According to PET-OMat-S+D3(BJ) (machine-learned potential), Hg2SSe in Pmc2_1, no. 26 has an atomic volume of 27.7 Å^3/atom.
At the PET-OMat-S+D3(BJ) (machine-learned potential) level, wurtzite BP ((0001)-plane biaxial strain: -2%) shows an E_strain of 13.66 meV per atom and an average of the two in-plane principal stresses (tension taken as positive) of -9.906 GPa.